Computed values

tetragonal (P42/nmc) HfO2 with Ba on 3.12% of the cation sites and Mo on 3.12% of the cation sites, stress-free, one quasi-random Hf30BaMoO64 cell / r2SCAN+rVV10 (remark: the tetragonal cell is distorted, and is tetragonal only on average) / average Born effective charge of Ba: 2.87 e / average Born effective charge of Hf: 5.26 e / average Born effective charge of Mo: 5.52 e / average Born effective charge of O: -2.60 e